Computed values

Within r2SCAN, calcium carbonate (Pnma, No. 62) (under biaxial strain of +0.8% in the (001) plane) is found to have an electron effective mass of 1.34 m_e.
GeSi3O8 (P-4m2) (at 9 GPa) was studied in rev-vdW-DF2, where its electron effective mass equals 1.48 m_e.
Within r2SCAN, CdHg5S6 (P1) is found to have an electron effective mass of 0.46 m_e.
Within PBE+D3, Hg4PbS5 (Imm2, No. 44) (under biaxial strain of -2% in the (100) plane) is found to have an electron effective mass of 0.53 m_e.
AlIn2Cu3O6 (P-3m1, No. 164) was studied in PBEsol, where its electron effective mass equals 0.55 m_e.
Within PBEsol, NbTaSrBa3O9 (P3m1, No. 156) is found to have an electron effective mass of 0.84 m_e.
Within PBE, BAlN2 (P3m1, No. 156) (remark: doubtful) is found to have an electron effective mass of 0.79 m_e.
An atomically thin sheet of Mo2SSe3 (strained -1.5% along both in-plane axes) was studied in r2SCAN, where its electron effective mass equals 0.60 m_e.
Within revTPSS, Mo4SSe5Te2 (Pm, No. 6) (-2.25% [010] uniaxial strain) is found to have an electron effective mass of 0.52 m_e.
B4N3P (Imm2) was studied in PBE+D4, where its electron effective mass equals 0.32 m_e.
spinel Sn3N4 (Fd-3m) (at 6 GPa) was studied in PBEsol, where its electron effective mass equals 0.12 m_e.
Within PBEsol, SnZrHfO6 (P3m1, No. 156) (pressure: 15 GPa) is found to have an electron effective mass of 0.78 m_e.
Al5GaP6 (Cm, No. 8) (under biaxial strain of +1% in the (100) plane) was studied in PBEsol, where its electron effective mass equals 0.34 m_e.
In2SbI (P63mc, No. 186) was studied in LDA, where its electron effective mass equals 0.38 m_e.
AlSc2N3 (Imm2, No. 44) was studied in LAK (remark: doubtful), where its electron effective mass equals 1.02 m_e.
Within PBEsol, zinc-blende aluminum arsenide (under biaxial strain of -0.8% in the (110) plane) (remark: doubtful: the result may have an error that comes from the set-up or the analysis) is found to have an electron effective mass of 0.32 m_e. Experiment gives unstrained AlAs (F-43m) an electron mass of 0.71 m_e (density-of-states, X minimum).
Within WC, B3SbAs2 (Imm2, No. 44) is found to have an electron effective mass of 0.28 m_e.
Within LDA, Sn4S2TeSe (Pm, No. 6) (under biaxial strain of -1.2% in the (001) plane) (remark: doubtful: the k-points may have missed a band edge, or a crossing of bands) is found to have an electron effective mass of 0.39 m_e.
hexagonal GaInO3 (P63/mmc, No. 194) (-1.5% [0001] uniaxial strain) was studied in r2SCAN+rVV10, where its electron effective mass equals 0.22 m_e.
Within PBE, Cd4Mg4S5Se3 (R3m, No. 160) is found to have an electron effective mass of 0.17 m_e.
TiAlPbLaO6 (P42/mmc, No. 131) was studied in PBEsol (remark: doubtful), where its electron effective mass equals 1.33 m_e.
Within r2SCAN, potassium tetrabromoplatinate(II) (P4/mmm, No. 123) is found to have an electron effective mass of 0.73 m_e.
InSc3N4 (Pm-3m, No. 221) was studied in WC, where its electron effective mass equals 0.28 m_e.
SnGeO3 (Amm2, No. 38) was studied in LDA, where its electron effective mass equals 0.37 m_e.